Computed values

compound & space group & case & functional & remark & γ$_{surf}$ [J/m2] \\
\hline
Heusler TiCo$_2$Sn & Fm$\bar{3}$m & (110) surface, 8.5 Å slab & CHGNet 0.3.0 (machine-learned potential) & - & 0.6 \\
Ga$_3$PAs$_2$ & Pmn2$_1$ & (100) surface, 4.0 Å slab & PBEsol & - & 0.6 \\
NbMo2 & Fmmm & (010) surface, 4.5 Å film & PBE & doubtful: it includes the strain energy of another functional's geometry & 2.5 \\
CoNiSi2 & Pmc21 & (010) surface, 23.0 Å film & SevenNet-l3i5 (machine-learned potential) & - & 2.7 \\